Computed values

| Compound | Space group | System | Method | Remark | Smallest-magnitude principal component of A(²⁷Al) [MHz] | Intermediate-magnitude principal component of A(²⁷Al) [MHz] | Largest-magnitude principal component of A(²⁷Al) [MHz] |
|---|---|---|---|---|---|---|---|
| α-Al$_2$O$_3$ | R$\bar{3}$c | missing aluminum atom neighboring a chlorine dopant on an oxygen site, charge +1, spin 1/2, about C1 symmetry, nucleus: Al with 6 O at 1.80 to 1.98 Å, 1.92 Å from the atom with the most spin | HSE06 | the ground state is unsure; the isotropic part lacks core polarization | -12.5 | -14.6 | -15.3 |
| AlN | - | phosphorus dopant on a nitrogen site, charge +1, spin 1/2, about C3v symmetry, nucleus: Al with 4 N at 1.88 to 1.90 Å, 3.63 Å from the atom with the most spin, mean of 6 alike | HSE06 | the isotropic part lacks core polarization | -1.30 | -2.14 | -2.24 |